Calculated properties

| formula | symmetry | functional | formation energy [eV/atom] |
|---|---|---|---|
| ordered Ta₀.₅Nb₀.₅W₂Mo | No. 115 | DFT-r2SCAN | -0.10 |